1. Rb₄MgFe₃F₁₂ [C222]: PBE+U total magnetic moment per atom 0.60 μB/atom
2. TaNbVN₃ [P3m1], +2% [11̄00] uniaxial strain: PW91 DOS near E_F (about ±0.2 eV) 0.120 states/eV per atom